Calculated properties

r2SCAN predicts that SrPt2AlSi (space group P4/nmm) has a mean Bader charge on strontium atoms of 1.41 e, a mean Bader charge on platinum atoms of -1.98 e, a mean Bader charge on aluminum atoms of 1.78 e and a mean Bader charge on silicon atoms of 0.77 e.
r²SCAN+rVV10 predicts that IO₂F (space group P2₁2₁2₁) has a number of electrons in occupied 5p states per I atom of 2.1, a band center ε_5p − E_VBM of occupied I states of -5.18 eV, a number of electrons in occupied 2p states per O atom of 4.8, a band center ε_2p − E_VBM of occupied O states of -2.11 eV, a number of electrons in occupied 2p states per F atom of 5.5 and a band center ε_2p − E_VBM of occupied F states of -3.46 eV.
r2SCAN gives FrReO4 (space group I41/a) a splitting of the top two valence bands of 0.00 eV.
r2SCAN predicts that Zr₂TiAg₂ (space group Cmmm) has a Fermi-level density of states of 0.56 per eV per atom.
r2SCAN predicts that Y₂Cu₄Zn₃Al (space group P4̄m2) has a L* of 86, a CIELAB red-green coordinate a* of -1, a CIELAB yellow-blue coordinate b* of 25 and a CIELAB chroma C* of 25.
r2SCAN gives Rb₂CaPu₃O₁₂ (space group C2) an effective mass of electrons of 15.00 m_0.
r2SCAN gives ZnGa₃As₄ (space group I4̄2m) an absolute value of eQV_zz/h at the arsenic nucleus of 40.1 MHz and a highest ν_NQR(As) of 20.1 MHz.
r2SCAN predicts that ScPd₂Bi (space group Fm3̄m) has a Fermi-level density of states of 0.32 per eV per atom.
r2SCAN gives Mg16WAl12 (space group R3m) a ρλ product along the least favorable axis of 32.4 ×10⁻¹⁶ Ω m².
r²SCAN+rVV10 gives BiRhS₂ (space group P3m1) a free-carrier plasma energy without interband screening of 4.44 eV, a minimum unscreened ħω_p over polarizations of 1.26 eV, an energy of the lowest-lying plasmon of 6.59 eV, an onset of interband transitions of 0.52 eV, a fraction of incident sunlight absorbed by an opaque specimen of 47 % and a visible light transmittance of a 10 nm film of 28 %.
HSE06 predicts that AgNi₂VSe₄ (space group P4̄2m) has a calculated smallest valence-to-conduction band separation at the same k-point of 1.48 eV.
r2SCAN predicts that Ca₄RhPd₂ (space group R3̄m) has a real part ε1 of the complex permittivity for 633 nm light of -9.2 and an imaginary part of the dielectric constant at a wavelength of 633 nm of 13.
r2SCAN gives CmNi₂Pt₃ (space group P6/mmm) a Cm 6d partial density of states at the Fermi level per eV per Cm atom of 0.29, a Cm 5f partial density of states at the Fermi level per eV per Cm atom of 0.059, a Ni 3d projected DOS at the Fermi level (states/eV per Ni atom) of 1.06 and a Pt 5d projected DOS at the Fermi level (states/eV per Pt atom) of 0.66.
r2SCAN predicts that Ba₃Nb₂O₅S₂ (space group I4/mmm) has a spectral extent of optical hyperbolicity of 0.61 eV and an avg. Im ε_inter for λ from 800 to 2500 nm of 6.5.
r²SCAN+rVV10 predicts that SbTeCl (space group P3m1) has an average Bader volume of Sb of 24.1 Å^3, an average Bader volume of Te of 38.8 Å^3 and an average Bader volume of Cl of 30.5 Å^3.
r2SCAN gives Zr₄SbAsP₂ (space group P6̄m2) a number of electrons in occupied 4d states per Zr atom of 3.1, a band center ε_4d − EF of occupied Zr states of -2.90 eV, a number of electrons in occupied 5s states per Sb atom of 1.5, a band center ε_5s − EF of occupied Sb states of -9.73 eV, a number of electrons in occupied 5p states per Sb atom of 3.6 and a band center ε_5p − EF of occupied Sb states of -2.95 eV.
r2SCAN predicts that GdYbAg₂ (space group Fm3̄m) has a formation energy of -0.3 eV atom⁻¹.
r2SCAN gives Sr₂CaMg (space group P4mm) an EFG Vzz (Ca) of 0.66 ×10²¹ V/m², an asymmetry parameter of the electric field gradient at Ca of 0.00, an absolute value of eQV_zz/h at the calcium nucleus of 0.655 MHz, a highest ν_NQR(Ca) of 0.140 MHz, an EFG Vzz (Mg) of 0.13 ×10²¹ V/m² and an asymmetry parameter of the electric field gradient at Mg of 0.00.
r2SCAN gives Sc2SbS (space group Pnma) a free-carrier plasma energy without interband screening of 2.25 eV, a minimum unscreened ħω_p over polarizations of 1.48 eV, an energy of the lowest-lying plasmon of 17.65 eV, a fraction of incident sunlight absorbed by an opaque specimen of 60 %, a visible light transmittance of a 10 nm film of 42 % and a spectral extent of optical hyperbolicity of 0.00 eV.
r2SCAN predicts that TiWC (space group P2₁/c) has a dNN(W–C) of 2.10 Å and a dNN(Ti–C) of 2.11 Å.
r²SCAN+rVV10 predicts that Ba2IrGaN (space group P4/mmm) has a free-carrier plasma energy without interband screening of 3.39 eV, an energy of the lowest-lying plasmon of 10.65 eV, a plasmonic FOM (−Re ε/Im ε) at 633 nm of 1.2, a fraction of incident sunlight absorbed by an opaque specimen of 39 %, a visible light transmittance of a 10 nm film of 54 % and an avg. Im ε_inter for λ from 800 to 2500 nm of 39.
r2SCAN gives Mg₂Ni₂Al (space group C2/c) a volume-normalised absorption cross-section of a small spherical particle in water over 400–700 nm of 17 μm²/μm³ and a volume-normalised absorption cross-section of a small spherical particle in water over 700–1350 nm of 4.5 μm²/μm³.
r2SCAN predicts that Ca2Pt7InP3 (space group I-4m2) has a formation energy of -0.9 eV atom⁻¹.
r²SCAN+rVV10 gives the 121Sb Mössbauer parameters of Sc₂ZrSb₃ (space group I4/mmm) an average isomer shift relative to InSb of 1.46 mm/s.